First-principles data

When Br incorporated on the C sublattice in 4H-silicon carbide (4H structure at 300 K, h site of the C sublattice, defect charge +3, 1 × 10^20 defects per cm³, scattering by free carriers omitted, single-mode RTA) is calculated with r2SCAN + T-matrix and Boltzmann transport (remark: this method missed its lab check on dopants that give free carriers; the defect's scattering is probably a little low), the cut-off frequency below which phonon modes account for 50% of the lattice heat conduction is 2.4 THz and the phonon mean free path at 50% cumulative thermal conductivity is 1600 nm.